Calculated properties

GGA-PBEsol run on ordered Na1.5Li0.5CuAs [Pm] finished: mean Na–neighbor distance (15 nearest neighbors) = 3.232 Å, mean Li–neighbor distance (15 nearest neighbors) = 3.222 Å